L12 SnPd3
functional: DFT (r2SCAN)
mass per unit volume: 11.35 g cm⁻³
cohesive energy (E_coh): 4.39 eV per atom
DOS at the Fermi level: 0.207 per eV per atom

YTe7S16 (R-3m)
functional: HSE06+D3
net spin moment: 0.00 Bohr magnetons per atom

iron cobalt germanide (Fe3Co4Ge2) (P-3m1), (11-20) face
functional: DFT (r2SCAN)
workfunction: 4.75 eV

BaSr4O5 (C2/m)
functional: DFT (r2SCAN)
mass per unit volume: 5.24 g cm⁻³
E_hull (compound itself excluded from the hull): 17 meV per atom
cohesive energy (E_coh): 5.26 eV per atom